Simulation summary

Task: estimate the DFT-HSE06 result for a (010) film of CoPt3Ni3 (about 7 Å thick (on the ordered crystal's own axes), with Pd for the outermost Pt).
Answer: density of states within about 0.2 eV of the Fermi level 0.318 states/eV per atom, spin polarisation near the Fermi level -12.98 % and largest spin moment on one atom 2.400 μB

Q: What does DFT-PBEsol give for Er incorporated on the vanadium sublattice in LaVO4 (No. 14) (1 of 4 replaced)?
A: The lattice constant a is 6.822 Å, the lattice constant b is 7.146 Å, the lattice constant c is 8.286 Å, the mean distance from the doped site to its 4 nearest neighbours is 2.120 Å and the change in volume per atom is -0.435 %.

Q: What does DFT-HSE06 give for Sr2AgO2Br (11-20) (No. 166) (4.0 Å thick)?
A: The theoretical band gap is 3.24 eV.

Task: estimate the PBEsol+D3 result for RbLiBr2 (100) (No. 71) (8.5 Å thick) (remark: doubtful: it includes the strain energy of another functional's geometry).
Answer: surface energy 0.33 J/m2